First-principles data

DFT-PBEsol run on CaHF (space group No. 129) finished: bulk modulus = 63 GPa
DFT-PBEsol run on Al4B3P7 (space group Imm2), on the lattice of Al4B3As7 finished: bulk modulus = 61 GPa
PET-OMAD-S (machine-learned potential) run on V6C3P (space group No. 146) finished: bulk modulus = 233 GPa
DFT-PBEsol run on MnNi4 (space group I4/m) finished: bulk modulus = 202 GPa
DFT-PBEsol run on CoMn (space group No. 62) finished: bulk modulus = 310 GPa
DFT-PBEsol run on Al2Si2O7 (space group P21/c) finished: bulk modulus = 139 GPa
PET-OMAD-S (machine-learned potential) run on AlAgSiTe2Se2 (space group No. 1) finished: bulk modulus = 33 GPa
DFT-PBEsol run on Ni2PtCoW2 (space group No. 99) finished: bulk modulus = 275 GPa
PET-MAD-S 1.6 (machine-learned potential) run on BaB6 (space group Pm-3m) finished: bulk modulus = 145 GPa
DFT-PBEsol run on Hg3Zn3SSe5 (space group P3m1), on the lattice of Hg3Cd3SSe5 finished: bulk modulus = 33 GPa
DFT-PBEsol run on CaCN2 (space group No. 194) finished: bulk modulus = 75 GPa
DFT (r2SCAN) run on MoAs (space group No. 63) finished: bulk modulus = 191 GPa
DFT-PBEsol run on CrVB4 (space group No. 51) finished: bulk modulus = 280 GPa
SevenNet-0 (machine-learned potential) run on In6SnNi2Pd (space group No. 6) (remark: doubtful: it relaxed to a cell whose proportions differ from the given one's by over 8%) finished: bulk modulus = 59 GPa
DFT-PBEsol run on PtFe7 (space group No. 47), on the lattice of Fe7Ni finished: bulk modulus = 256 GPa
DFT (r2SCAN) run on InNi5Co4 (space group No. 123) finished: bulk modulus = 185 GPa
MACE-MPA-0 (machine-learned potential) run on Cu4Ta3 (space group No. 139) finished: bulk modulus = 161 GPa
PET-MAD-S 1.6 (machine-learned potential) run on BeCd3S3Se (space group No. 123) finished: bulk modulus = 82 GPa
MACE-MPA-0 (machine-learned potential) run on Ni3Fe2V (space group No. 123) finished: bulk modulus = 199 GPa
MACE-MPA-0 (machine-learned potential) run on VNb4C3 (space group No. 194) finished: bulk modulus = 252 GPa
DFT-PBEsol run on Rh5Os4 (space group No. 139) finished: bulk modulus = 346 GPa
hybrid DFT (HSE06) run on ZnCuPtSr (space group No. 160) finished: bulk modulus = 60 GPa
DFT (r2SCAN) run on GaZnFe4N2 (space group No. 187) finished: bulk modulus = 138 GPa
HSEsol run on Ta4InSnC2 (space group P-6m2) finished: bulk modulus = 202 GPa
DFT-PBEsol run on Al3CuSc2 (space group No. 156) finished: bulk modulus = 86 GPa
DFT-PBEsol run on Al3CoPt2 (space group No. 123) finished: bulk modulus = 202 GPa
PET-MAD-S 1.6 (machine-learned potential) run on Zn6HfY5 (space group No. 71) finished: bulk modulus = 66 GPa
PET-OMAD-S (machine-learned potential) run on Ga5Al3Bi8 (space group Amm2) finished: bulk modulus = 40 GPa
PET-OMat-S (machine-learned potential) run on Mo3NbC4 (space group No. 42) finished: bulk modulus = 323 GPa
DFT-PBEsol run on CrNbN (space group No. 129) finished: bulk modulus = 307 GPa
DFT-PBEsol run on RuBiK2O6 (space group No. 225), on the lattice of K2NbRuO6 finished: bulk modulus = 202 GPa
EAM (force field) run on Pd7Co (space group No. 225) finished: bulk modulus = 202 GPa